Calculated properties

formula; space group; theory; remark; electron effective mass [m_e]
Al2BiP; I-42d, tetragonal; HLE17; -; 0.10
Mg4N6NbTa; C2, monoclinic; AM05; -; 0.39
SrCaSn2Te4; P2/m; vdW-DF2; -; 0.20
AuGaSiSe4; I-4; TASK; -; 0.21
AsGaO2S; P4mm, tetragonal; vdW-DF2; -; 0.23
K2AlH5; P4/mmm; HSE06 hybrid DFT; -; 0.49
Al6As2PSb3; P3m1, trigonal; r2SCAN+D4; -; 0.18
Cs4Li3NaSe4; I-42m, tetragonal; r2SCAN meta-GGA; doubtful; 0.74
NbO8VY2; I-4m2, tetragonal; r2SCAN meta-GGA; -; 1.47
AsLaMgO; P4/nmm, tetragonal; DFT-LDA; -; 0.41
AtBr3Hg2; Cm, monoclinic; rVV10; -; 0.27
Al2N5Sc2Y; R-3m, rhombohedral; r2SCAN meta-GGA; -; 0.34
CaINaTe; R3m, rhombohedral; mTASK; -; 0.63
AlGaN4Sc2; C2/m, monoclinic; DFT (PBEsol); doubtful; 0.43
P4SiTl2Zn; I-42m, tetragonal; mTASK; -; 0.15
Ca4Se5Sr2Te; C2/m, monoclinic; r2SCAN meta-GGA; doubtful; 0.39